IrSiTe(100) slab (space group P21/c), 17.3 Å film by DFT (r2SCAN) -> ionization energy 5.31 eV
LuCuAs2 (space group P4/nmm), Mn(Cu) center, 1 in 8 by PBEsol+DMFT -> largest lasting magnetic moment of any d shell in the paramagnetic regime 3.728 Bohr magnetons, largest unscreened (instantaneous) d-shell local moment 3.850 Bohr magnetons
In2Sn5(100) slab (space group Immm), 6.7 Å film by DFT (r2SCAN) (remark: doubtful: it includes the strain energy of another functional's geometry) -> surface energy γ 0.23 J/m²
CaAg2SiSe4 (space group I222), (100) surface, 7.0 Å film by rev-vdW-DF2 (remark: doubtful: it includes the strain energy of another functional's geometry) -> surface energy γ 0.32 J/m²
Bi3As5Te6 (space group Pm) by SCAN+rVV10 -> formation energy per atom 0.01 eV per atom
Hf2IrCo2 (space group P4/mbm), (101) surface, 9.1 Å film by hybrid DFT (HSE06) -> calculated energy band gap 0.00 eV
La5SnTe4 (space group I4/m), (110) surface, 14.4 Å film by mBEEF -> density of states within about 0.2 eV of the Fermi energy 0.614 states/eV per atom
HfTe (space group P4/nmm), sheet, 3 layers by DFT (LDA) -> density of states within about 0.2 eV of the Fermi energy 0.655 states/eV per atom
chalcopyrite ZnSnN2(110) slab, 10.0 Å film by DFT-PBEsol -> ionization energy 5.44 eV
Ir4Co (space group I4/m) by DFT (LDA) -> density of states within about 0.2 eV of the Fermi energy 1.210 states/eV per atom, spin polarisation in the vicinity of the Fermi level 3.36 %, largest atomic spin magnetic moment 0.565 Bohr magnetons
CuZnCr4S8 (space group I-4m2), neutral S-on-Cr antisite, 28-atom cell, from the pure elements by DFT-PBEsol -> formation energy 2.82 eV
Ti3Co2Al3(10-10) slab (space group P-62m), 17.4 Å film by DFT-PBEsol -> surface energy γ 2.55 J/m²
Cu5Al4 (space group I4/mmm), (110) surface, 5.6 Å film by r2SCAN+rVV10 (remark: doubtful) -> density of states within about 0.2 eV of the Fermi energy 0.347 states/eV per atom
LaRuAsO (space group P4/nmm), Zr substituting for La, 25% Zr by DFT-PBEsol -> density of states within about 0.4 eV of the Fermi energy 0.261 states/eV per atom
ScZn2Ge (space group P4/mmm), Si(Ge) center, 1 in 8 by r2SCAN+SOC -> density of states within about 0.4 eV of the Fermi energy 0.279 states/eV per atom
Cd2ZnTe3 (space group Cc), (010) surface, 13.5 Å film by DFT-PBEsol -> surface energy γ 0.29 J/m²